Simulation summary

B2GP-PLYP-D3(BJ)//ωB97X-D3(BJ) gives gaseous TeOF3 (name: trifluorooxotellurium) an adiabatic electron affinity of 4.80 eV.